Crystal, Symmetry, Case, Functional, Surface energy σ [J m-2]
Sc2Fe3Al, P63/mmc, (20-23) surface, r2SCAN, 1.93
YSc4O6, Cmcm, (025) surface, r2SCAN, 1.15
tetragonal Na4Cu6Mg2As4SeS12(100) surface, I-42m, -, r2SCAN, 0.33
trigonal Li9Ir8Al19(11-23) surface, P-31m, -, r2SCAN, 1.44